r²SCAN+rVV10 predicts that a slab model of the tetragonal Hf0.5Zr0.5O2 (112) surface (P42/nmc, free-standing, 8 cation layers) (orientation given in the axes of a 3.6 × 3.6 × 5.2 Å cell, Hf planes alternating with Zr planes, 1 NH3 per surface, in-plane cell area 37 Å²) (remark: not checked against measurements) has a polymorph energy of the bulk from which the slab was cut, measured from the monoclinic (P21/c) bulk of 94.9 meV per cation.